| Crystal | System | Functional | Remark | ΔΦ$_B$,n (> 0 when the effective work function increases) [eV] |
|---|---|---|---|---|
| H interstitial in a TiN(001)/amorphous HfO$_2$/TiN(001) stack containing 5.2 additional O per nm² | embedded 3.2 Å in the electrode at interface 1, 8.6×10¹³ cm⁻² | r²SCAN | one site in one model; only its sign was checked against measurements | 0.00 |